Computed values

We ran PBEsol on the (110) surface of NbRhAu (I4mm) (9.5 Å film) and found that its average DOS within approximately ±0.2 eV of the Fermi level is 0.606 states/eV per atom.
We ran r2SCAN on substitutional N on the O site (2-fold site) in As2 Ca1 Ga2 O7 (R32) (1 in 21) (remark: doubtful) and found that its computed widest DOS gap near the Fermi level E_F is 2.177 eV.
When a neutral Ga-on-Rh antisite defect in Ga3 La1 Rh1 (I4mm) (25-atom cell) is calculated with HSE06, the average DOS within approximately ±0.4 eV of the Fermi level is 0.399 states/eV per atom.
We ran HSE06 on substitutional S on the O site in 2H-ScCuO2 (P63/mmc) (1 in 16) and found that its computed widest DOS gap near the Fermi level E_F is 3.262 eV and its computed E_LUMO − E_HOMO is 3.262 eV. Experiment gives undoped ScCuO2 (phase not stated) an optical gap of 3.3 eV.
When Al3 Cu1 La1 (Fmm2) is calculated with HSE06, the cell volume per atom is 19.7 A^3/atom.
When Sc2Te3 (C2/m) is calculated with HSE06, the formation enthalpy is -1.47 eV/atom.
When the (001) face of Ir1 Pd1 Sr4 (C2/c) (9.6 Å film) is calculated with HSE06 (remark: doubtful: it includes the strain energy of another functional's geometry), the γ_surf is 0.46 J m-2.
When Er2 O7 Zr2 (C2/m) is calculated with HSE06, the maximum local spin moment is 2.955 Bohr magnetons.
When Hf1 N1 Ti2 (Cmmm) is calculated with HSE06, the average DOS within approximately ±0.4 eV of the Fermi level is 0.329 states/eV per atom.
We ran PBEsol on B substituting for C (next to 3 Mo and 3 Ta) in Ta2Mo5C3N4 (P-6m2) (11.1% B) and found that its average DOS within approximately ±0.4 eV of the Fermi level is 0.429 states/eV per atom.
We ran PBEsol on a neutral W-on-Pt antisite defect (site 4 of 5) in Pt14 Rh1 W1 (P4/mmm) (32-atom cell, from the pure elements) and found that its defect formation enthalpy ΔH_f is -1.30 eV.
We ran revPBE0 on Ag4Cd2Sn2Te7Se (Cm) (far pair) (remark: doubtful: it includes the strain energy of another functional's geometry) and found that its E(pair) − E(isolated defects) is -0.019 eV.
We ran r2SCAN on the (010) face of strontium tellurate (SrTeO4) (P2/c) (12.1 Å film) and found that its electron affinity is 3.18 eV.
When the (10-10) surface of Zn6Se5Te (P31m) (18.1 Å film) is calculated with r2SCAN, the electron affinity is 3.67 eV.
When substitutional Mg on the Ag site (next to 12 Ag) in Ag7 Au1 (Fm-3m) (1 in 28) is calculated with AM05, the average DOS within approximately ±0.4 eV of the Fermi level is 0.275 states/eV per atom.
When the (110) face of La1 Mg2 Pd1 (Cmcm) (11.9 Å film) is calculated with rev-vdW-DF2, the workfunction is 3.71 eV.
When Pt substituting for Cu in 2H-CuAlO2 (P63/mmc) (1 in 8) is calculated with r²SCAN+rVV10, the net magnetic moment of the simulation cell (spin only) is 0.996 Bohr magnetons and the maximum local spin moment is 0.219 Bohr magnetons.
We ran HSEsol on a neutral vacant Ni site (4-fold site) in Co1 Ni5 S8 (I-4m2) (28-atom cell) and found that its average DOS within approximately ±0.4 eV of the Fermi level is 0.302 states/eV per atom.
We ran PBEsol on Ca1 Pt3 Sc2 (P4/mmm) and found that its formation enthalpy is -1.11 eV/atom.
When Ag substituting for Pd (site 2 of 4) in HfPd9Zn2 (P4/mmm) (1 in 36) is calculated with r2SCAN, the a-axis length is 3.936 angstrom, the lattice parameter c is 11.65 angstrom, the mean dopant-site bond length (CN = 12) is 2.769 angstrom and the ΔV_atom/V_atom is 0.323 %.
We ran BLYP on ordered In0.5Al0.5P0.5Sb0.5 (P3m1) and found that its formation enthalpy is -0.30 eV/atom.
We ran OFR2 on Cu3Au-type TiIr3 and found that its average DOS within approximately ±0.4 eV of the Fermi level is 0.741 states/eV per atom.
When substitutional Pb on the Ge site (site 1 of 2) in Ge5 La8 Te1 (I-4) (1 in 10) is calculated with r2SCAN, the substitutional energy is 0.48 eV.
When a neutral Te vacancy (next to 1 Cd and 3 Mg) in MgCd3STe3 (R3m) (32-atom cell, from the pure elements) is calculated with r²SCAN+D3(BJ), the defect formation enthalpy ΔH_f is 3.49 eV.